| formula | space group | case | method | ΔE_f [eV] |
|---|---|---|---|---|
| tetragonal MgLaSn | I4/mmm, #139 | neutral missing tin atom (V(Sn)), 30-atom cell, from the pure elements | DFT (r2SCAN) | 2.8 |